DFT results

Q: What does DFT (r2SCAN) give for Ba1 Pd3 Sb4 (112) (space group Cmcm, orthorhombic)?
A: The surface energy is 0.52 J/m2.

Q: What does r2SCAN+U give for Mn4 O13 Sr7 (space group P2_1/c, monoclinic)?
A: The density is 5.11 g/cm³ and the energy above competing phases is 25 meV/atom.